DFT results

* pristine Ru(0001), reaction Hf(NMe2)4 → Hf(NMe2)3* + NMe2* (Hf(NMe2)4 = tetrakis(dimethylamido)hafnium) at a full inhibitor layer of C6H6 (bound by C6H6 → C6H6*; 2.5 per nm²), less one molecule per cell,, 1.57 nm² cell: r2SCAN+rVV10 (remark: the inhibitors move aside, over an unknown barrier) atoms-in-molecules (AIM) charge of the reacting Hf atom at the transition state 2.28 e, atoms-in-molecules (AIM) charge of the reacting N atom at the transition state -1.14 e